Simulation summary

Crystal  Functional  Remark  Area-normalized resistance [fΩ m²]  Mean electron reflection probability [%]  Specific Landauer conductance (per unit area) [×10¹⁵ S/m²]
Σ41 (540)[001] symmetric tilt grain boundary in fcc Au  r2SCAN + Landauer transport  this method missed its lab check; may depend on the cell's size  0.100  8.26  0.8261
the Σ21 (4-21)[11-2] symmetric tilt grain boundary in rock-salt ZrN  PBEsol + Landauer transport  the same calculation in r2SCAN missed its lab check on pure metals' clean boundaries  1.65  64.8  0.3941
(11-28)[1-100] symmetric tilt grain boundary of hcp Zr  LAK + Landauer transport  the same calculation in r2SCAN missed its lab check; may include another fault beside the boundary; may depend on the cell's size  3.20  63.9  0.1997
Σ9 (114) twin boundary in B20 CoSi  r2SCAN + Landauer transport  this method missed its lab check on pure metals' clean boundaries; sensitive to the cell, as the crystal has few channels; may not be converged  44.7  74.6  0.01667